Computed values

r²SCAN predicts that neutral antisite Ta on the W sublattice in TaW2 (I4/mmm) (simulation box of 27 atoms) has a density of states within about 0.4 eV of the Fermi level of 0.503 states/eV per atom. HSE gives CoNi4Cu3 (P1) a calculated band gap of 0.0 eV.